Within r²SCAN, cadmium aluminate in #111 is found to have an elastic stiffness constant C33 of 183.2 GPa, an elastic stiffness constant C44 of 31.72 GPa and a VRH Poisson's ratio of 0.345. distorted-rutile niobium dioxide in #88 was studied in PBEsol (remark: without LO-TO splitting), where its highest phonon wavenumber at q = 0 (without LO–TO splitting) equals 747 1/cm. Within PBEsol, AlIn₃P₃As in #156 (biaxial ε_∥ = -0.75%, (0001) plane) is found to have a mean atomic volume of 24.5 A^3/atom. Within MACE-MPA-0 (machine-learned potential), NaO2I in C2/c is found to have a lowest q = 0 optical phonon frequency ν_opt (minus sign if imaginary) of 40.02 1/cm. Within PBEsol, Pd₁₂Ta in #204 is found to have a mean atomic volume of 15.3 A^3/atom. WCrIr6 in P4/mmm was studied in MS2 (remark: doubtful: it includes the strain energy of another functional's geometry), where its formation enthalpy equals -0.28 eV/atom. Within PBEsol, NbAl2 in P6422 (on the lattice of WAl2) is found to have a DOS near E_F (about ±0.2 eV) of 0.814 states/eV per atom. Within PET-MAD-S 1.6 (machine-learned potential), Sr4Sb2S in I4/mmm is found to have a polycrystalline shear modulus in the Voigt-Reuss-Hill approximation of 13.52 GPa, a Young's modulus (Voigt–Reuss–Hill average) of 36.15 GPa, an elastic stiffness constant C11 of 91.62 GPa, an elastic stiffness constant C12 of 1.33 GPa, an elastic stiffness constant C13 of 14.00 GPa and an elastic stiffness constant C33 of 90.17 GPa. Within HSE06@PBE, Zn₂Mg₂SiGeO₈ in #8 is found to have a computed min. direct gap of 3.961 eV. Hf₃Pb₄O₁₀ in #139 was studied in PBEsol (remark: without LO-TO splitting), where its highest phonon wavenumber at q = 0 (without LO–TO splitting) equals 751 1/cm. Within CHGNet 0.3.0 (machine-learned potential), VSnO4 in Pmc21 is found to have a lowest q = 0 optical phonon frequency ν_opt (minus sign if imaginary) of 31.73 1/cm. Eu2O2Se in P-3m1 (+1.5% uniaxial strain along [11-20]) was studied in HSE06, where its total magnetic moment per atom equals 2.40 Bohr magnetons per atom. Within HSE06, TiMn₂NiO₆ in #146 is found to have a formation enthalpy of -2.17 eV/atom. neptunium in #129 (+3.6% biaxial strain parallel to (001), zero out-of-plane strain) was studied in WC, where its computed bandgap equals 0.00 eV. In experiments on unstrained Np (β, P4/nmm), the band gap is 0 eV (metallic, no gap). AlFe₅Mn₂ in #139 was studied in PBEsol, where its elastic Debye temperature θ_D equals 491.3 K. Within HSE03, Sn2Te in P63/mmc (remark: doubtful) is found to have a DOS near E_F (about ±0.2 eV) of 0.522 states/eV per atom.